Simulation summary

| Compound | Symmetry | Case | Method | Remark | Result |
|---|---|---|---|---|---|
| HgZn3SSe3 | Cm | -1.2% biaxial strain in the (001) plane | PET-OMat-S (machine-learned potential) | - | energy difference ΔE with respect to the unstrained lattice 1.767 meV/atom; half-trace of the in-plane stress tensor (compression negative) -0.978 GPa |
| KLaSn2O6 | P4/mmm | -2.4% uniaxial strain along [100] | MACE-MPA-0 (machine-learned potential) | - | energy difference ΔE with respect to the unstrained lattice 6.171 meV/atom; stress along the uniaxial loading direction (positive for tension) -6.111 GPa |
| Cd7STe6 | R3m | +1% biaxial strain in the (0001) plane | DFT-r2SCAN | - | energy difference ΔE with respect to the unstrained lattice 1.288 meV/atom; half-trace of the in-plane stress tensor (compression negative) 0.721 GPa |
| Cr₂Mn₃Al | No. 123 | +1.5% biaxial strain in the (100) plane | MACE-MPA-0 (machine-learned potential) | - | energy difference ΔE with respect to the unstrained lattice 5.228 meV/atom; half-trace of the in-plane stress tensor (compression negative) 4.629 GPa |
| Heusler VFe₂Al | - | +1% biaxial strain in the (001) plane, other dimensions held | SCAN | - | energy difference ΔE with respect to the unstrained lattice 4.330 meV/atom; half-trace of the in-plane stress tensor (compression negative) 6.254 GPa |
| Cu₃ZnAl₂ | No. 74 | -3.6% biaxial strain in the (001) plane, other dimensions held | DFT-r2SCAN | doubtful | energy difference ΔE with respect to the unstrained lattice 39.51 meV/atom |
| Zr2PdCu | P4/mmm | -1% uniaxial strain along [110] | PET-OMAD-S (machine-learned potential) | - | energy difference ΔE with respect to the unstrained lattice 0.199 meV/atom; stress along the uniaxial loading direction (positive for tension) -0.293 GPa |
| Mg₆SnSiNF | No. 216 | -2.4% uniaxial strain along [111] | DFT-PBEsol | - | energy difference ΔE with respect to the unstrained lattice 3.348 meV/atom; stress along the uniaxial loading direction (positive for tension) -2.739 GPa |
| ordered SrHf₀.₅Ti₀.₅O₃ | No. 87 | +3% shear strain between [001] and [110] | DFT-PBEsol | - | energy difference ΔE with respect to the unstrained lattice 2.652 meV/atom; shear stress 2.582 GPa |
| SnCdSSe | No. 10 | -2.4% biaxial strain in the (001) plane, other dimensions held | DFT-r2SCAN | - | energy difference ΔE with respect to the unstrained lattice 13.84 meV/atom; half-trace of the in-plane stress tensor (compression negative) -3.856 GPa |
| YSc6InN8 | C2/m | +3% biaxial strain in the (001) plane, other dimensions held | SevenNet-0 (machine-learned potential) | - | energy difference ΔE with respect to the unstrained lattice 29.21 meV/atom; half-trace of the in-plane stress tensor (compression negative) 12.09 GPa |
| Be₂F₃I | No. 8 | +1.5% uniaxial strain along [010] | rev-vdW-DF2 | - | energy difference ΔE with respect to the unstrained lattice 1.195 meV/atom; stress along the uniaxial loading direction (positive for tension) 1.524 GPa |
| Hf₂Mn₃Fe | No. 166 | +1.5% biaxial strain in the (10-10) plane | SevenNet-l3i5 (machine-learned potential) | - | energy difference ΔE with respect to the unstrained lattice 3.518 meV/atom; half-trace of the in-plane stress tensor (compression negative) 2.590 GPa |
| La₂Cu₂O₅ | No. 55 | -2.4% biaxial strain in the (001) plane | DFT-HSE06 | doubtful | energy difference ΔE with respect to the unstrained lattice 11.90 meV/atom |
| CoNi3Si8 | Cmmm | +2.25% biaxial strain in the (010) plane | GFN1-xTB (tight binding) | - | energy difference ΔE with respect to the unstrained lattice 2.951 meV/atom; half-trace of the in-plane stress tensor (compression negative) 1.331 GPa |
| SrAg₄Zn | No. 187 | +2% biaxial strain in the (0001) plane | SevenNet-0 (machine-learned potential) | - | energy difference ΔE with respect to the unstrained lattice 3.783 meV/atom; half-trace of the in-plane stress tensor (compression negative) 1.345 GPa |